Calculated properties

aqueous conversion of [Pd(C2HO4)(H2O)3]⁺ (square planar, singlet, ligand bound by 1 carboxyl O, protonated at carboxyl O) to [Pd(C2HO4)(H2O)2]⁺ (square planar, singlet, ligand bound by 2 carboxyl O, protonated at carboxyl O), balanced by liquid water; ligand, in any protonation state: oxalate
functional: PBE0-D3(BJ)/SMD//B3LYP-D4 with no outer waters
remark: not checked against measurements
change in standard Gibbs free energy at 25 °C: 7.5 kJ/mol

aqueous conversion of [Hf(C2H3NO2)(OH)4]²⁻ (distorted octahedral, singlet, ligand bound by 1 O on N and 1 carbonyl O) to [Hf(C2H4NO2)(OH)5]²⁻ (pentagonal bipyramidal, singlet, ligand bound by 1 O on N and 1 carbonyl O, protonated at amide N), balanced by liquid water; ligand, in any protonation state: acetohydroxamate
functional: PBE0-D3(BJ)/SMD//B3LYP-D4 with no outer waters
remark: not checked against measurements
change in standard Gibbs free energy at 25 °C: 17.5 kJ/mol

aqueous conversion of [Mn(HSO4)(H2O)5]⁺ (octahedral, sextet, ligand bound by 1 sulfuryl O, protonated at sulfuryl O) to [Mn(HSO4)(H2O)4]⁺ (octahedral, sextet, ligand bound by 2 sulfuryl O, protonated at sulfuryl O), balanced by liquid water; ligand, in any protonation state: sulfate
functional: PBE0-D3(BJ)/SMD//B3LYP-D4 with no outer waters
remark: not checked against measurements
change in standard Gibbs free energy at 25 °C: 17.3 kJ/mol

aqueous conversion of [MoO3(HPO4)]²⁻ (tetrahedral, singlet, ligand bound by 1 phosphoryl O, protonated at phosphoryl O) to [MoO3(HPO4)(H2O)]²⁻ (octahedral, singlet, ligand bound by 2 phosphoryl O, protonated at phosphoryl O), balanced by liquid water; ligand, in any protonation state: phosphate
functional: r²SCAN-D4/SMD//B3LYP-D4 with no outer waters
remark: not checked against measurements
change in standard Gibbs free energy at 25 °C: 12.6 kJ/mol

aqueous conversion of [Mn(C5H7O2)(OH)(H2O)2] (distorted trigonal bipyramidal, sextet, ligand bound by 2 carbonyl O) to [Mn(C5H7O2)(OH)(H2O)] (tetrahedral, sextet, ligand bound by 2 carbonyl O), balanced by liquid water; ligand, in any protonation state: acetylacetonate
functional: r²SCAN-D4/SMD//B3LYP-D4 with no outer waters
remark: not checked against measurements
change in standard Gibbs free energy at 25 °C: 6.6 kJ/mol

the aqueous conversion of [MoO(C5H7O2)(OH)2(H2O)] (distorted octahedral, doublet, ligand bound by 2 carbonyl O) to [MoO(C5H7O2)(OH)2] (square pyramidal, doublet, ligand bound by 2 carbonyl O), balanced by liquid water; ligand, in any protonation state: acetylacetonate
functional: r²SCAN-D4/SMD//B3LYP-D4 with no outer waters
remark: not checked against measurements
change in standard Gibbs free energy at 25 °C: -3.4 kJ/mol

aqueous conversion of [Zn(C2H8N2)3]²⁺ (octahedral, singlet, ligand bound by 6 amine N) to [Zn(C2H8N2)3(H2O)]²⁺ (octahedral, singlet, ligand bound by 5 amine N), balanced by liquid water; ligand, in any protonation state: ethylenediamine
functional: LC-ωPBE-D3(BJ)/SMD//B3LYP-D4 with no outer waters
remark: not checked against measurements
change in standard Gibbs free energy at 25 °C: 35.6 kJ/mol

aqueous conversion of [MnBr(H2O)5]⁺ (octahedral, sextet) to [MnBr(H2O)4]⁺ (trigonal bipyramidal, sextet), mass-balanced with liquid-phase water
functional: LC-ωPBE-D3(BJ)/SMD//B3LYP-D4 with no outer waters
remark: not checked against measurements
change in standard Gibbs free energy at 25 °C: 7.5 kJ/mol